Calculated properties

Within DFT-HSE06, a P-on-In antisite paired with a P-on-In antisite in zincblende indium phosphide (F-43m) (charge -1, spin 1/2, about C1 symmetry, nucleus: P with 3 P at 2.22 to 2.26 Å, part of the defect, 4.81 Å from the atom with the most spin) (remark: this charge is never the stable one; rough, as it's sensitive to the k-mesh; the isotropic part lacks core polarization) is found to have a principal ³¹P hyperfine value (smallest in size) of -2.72 MHz, a principal ³¹P hyperfine value (middle in size) of -9.68 MHz and a principal ³¹P hyperfine value (largest in size) of -11.3 MHz.